First-principles data

formula, symmetry, case, functional, remark, result, experiment
NbTaK₂O₆, "P4mm, no. 99", "(001) plane strained biaxially by +1.6%, remaining dimensions unchanged", HSE06@PBE, -, calculated smallest direct gap 4.148 eV, -
Zr₂SrBaO₆, "P4/mmm, no. 123", "(001) plane strained biaxially by +3.6%, remaining dimensions unchanged", PET-OMAD-S (machine-learned potential), -, "energy relative to the unstrained cell 40.06 meV/atom; mean in-plane stress, positive in tension 11.34 GPa", -
ordered Sc₀.₅In₀.₅N, "Cm, no. 8", uniaxially strained by -2.25% along [010], GGA-PBE, -, "energy relative to the unstrained cell 6.306 meV/atom; uniaxial stress, positive in tension -7.290 GPa", -
WZr, "Cmmm, no. 65", -, GGA-PBEsol, -, density of states within about 0.2 eV of the Fermi level 1.244 states/eV per atom; mean Fermi velocity 5.028 10⁵ m/s, -
YIn2AlO6, R3, -, SevenNet-l3i5 (machine-learned potential), -, bulk modulus 149 GPa, -
AlInSc₂N₄, "P2/m, no. 10", -, HSE, -, calculated smallest direct gap 2.723 eV, -
PbInPtCd, "F4̄3m, no. 216", -, SCAN, -, density of states within about 0.2 eV of the Fermi level 0.504 states/eV per atom; mean Fermi velocity 9.721 10⁵ m/s, -
rock salt gallium arsenide, "Fm3̄m, no. 225", -, DFT-LDA, -, density of states within about 0.2 eV of the Fermi level 0.552 states/eV per atom; mean Fermi velocity 9.690 10⁵ m/s, -
ordered Ge₀.₂₅Si₀.₇₅, "P4̄m2, no. 115", cell parameters taken from SnSi₃, PET-OMAD-S (machine-learned potential), -, lowest optical phonon at the zone centre (negative if imaginary) 133.7 cm⁻¹, -
α-lead(II) fluoride, -, -, PET-MAD-S 1.6 (machine-learned potential), doubtful: it includes the strain energy of another functional's geometry, formation energy -2.6 eV/atom, formation enthalpy = -664 kJ/mol (orthorhombic)
WP, P-6m2, -3% biaxial strain in the (0001) plane, WC, -, "density of states within about 0.2 eV of the Fermi level 0.344 states/eV per atom; mean Fermi velocity 7.511 10⁵ m/s; energy relative to the unstrained cell 35.84 meV/atom; mean in-plane stress, positive in tension -13.25 GPa", -
NiCo₂FeB₄, "Pm, no. 6", -1.5% (100) biaxial strain, GGA-PBE, -, magnetic moment 0.0 μB/atom, -
silver nitrite, "Imm2, no. 44", uniaxially strained by +1.2% along [100], rev-vdW-DF2, -, "hole mass (harmonic mean over directions) 1.669 m_e; energy relative to the unstrained cell -0.031 meV/atom; uniaxial stress, positive in tension 0.187 GPa", -
RbCuTiN2, P-4m2, -, r²SCAN, -, calculated smallest direct gap 1.387 eV, -
MoNbC₂, "Pmm2, no. 25", +0.5% (001) biaxial strain, CHGNet 0.3.0 (machine-learned potential), -, volume 11 Å³/atom, -
Cd₂AsCl, "P3m1, no. 156", -, PBE+D3(BJ), doubtful, elastic constant C44 5.49 GPa; Poisson's ratio (Hill average) 0.427, -
lithium metathioborate, "P3m1, no. 156", uniaxially strained by +2% along [0001], rev-vdW-DF2, -, "energy relative to the unstrained cell 2.168 meV/atom; uniaxial stress, positive in tension 2.251 GPa", -
Sn2GeSi5, Cm, -, GFN1-xTB (tight binding), -, lowest optical phonon at the zone centre (negative if imaginary) 21.09 cm⁻¹, -
SnHfZn₂O₆, "R3, no. 146", -, HSE06@PBE, -, calculated smallest direct gap 4.577 eV, -
Cu₃Ni₂, "C2/m, no. 12", +2% (001) biaxial strain, GGA-PBE, -, volume 12 Å³/atom, -
SnSi4C5, P3m1, -, HSE06@PBE, -, calculated band gap 1.7 eV, -
KH2PO3Te, Cm, -, GGA-PBEsol, without LO-TO splitting, highest zone-center phonon 2277 cm-1, -
ReO3-type tungsten(VI) oxide, -, uniaxially strained by -4.5% along [001], HSE06@PBE, -, calculated band gap 2.1 eV, unstrained WO3 (P21/c): band gap = 2.6 eV
ordered Sb₂S₁.₅Te₁.₅, "Immm, no. 71", pressurized to 4 GPa, PET-OMat-S (machine-learned potential), -, volume 26 Å³/atom, -
InSc₂Y₃P₆, "P3m1, no. 156", -, r²SCAN+SOC, doubtful: it includes the strain energy of another functional's geometry, formation energy -1.5 eV/atom, -
Nb₂Ta₂AsP₃, "Pmm2, no. 25", uniaxially strained by -1.2% along [100], optB86b-vdW, "doubtful: the k-mesh, or the interpolation on it, may be too coarse", density of states within about 0.2 eV of the Fermi level 0.123 states/eV per atom, -
TaVSi₄, "Amm2, no. 38", -, GGA-PBEsol, -, calculated band gap 0.0 eV, -
hcp Al, P63/mmc, -, revPBE, -, bulk modulus 77 GPa, "Al (fcc, Fm-3m): bulk modulus = 72 GPa (isothermal)"
chalcopyrite copper gallium diselenide, "I4̄2d, no. 122", pressurized to 2 GPa, r²SCAN, without LO-TO splitting, highest zone-center phonon 255 cm-1, "CuGaSe2 (chalcopyrite, I-42d) at ambient pressure: highest zone-centre phonon = 273 cm⁻¹ (single crystal, E mode, Raman)"
B₄PAsSb₂, "P3m1, no. 156", -, PET-MAD-S 1.6 (machine-learned potential), -, elastic constant C44 85.14 GPa; Poisson's ratio (Hill average) 0.185; Vickers hardness (empirical estimate) 15.35 GPa; longitudinal speed of sound in a polycrystal 7.042 km/s; transverse speed of sound in a polycrystal 4.377 km/s; elastic Debye temperature 577.8 K, -
HgPbTe₂, "R3̄m, no. 166", pressurized to 1 GPa, r²SCAN, -, lattice constant a 4.451 Å; lattice constant c 21.53 Å; density 8.942 g/cm³; mean distance to the nearest neighbour 3.105 Å, -
BSb, F-43m, -, GW (G0W0@PBE), -, calculated smallest direct gap 3.134 eV, -